Computed values

compound; case; functional; remark; reaction energy with each species adsorbed separately [eV]
reaction SiH4* + Cl* → SiH3* + HCl* on Si-terminated C54-TiSi2(111) precovered with 10.3 Cl per nm²; surface cell area 1.36 nm²; RPBE//rev-vdW-DF2; "not checked against measurements; the surface itself rearranges; the layer rearranges into a lower form than its reference; an adsorbed state may be short-lived; the layer has a lower arrangement that the search missed; may include a further rebuilding of the surface"; 0.98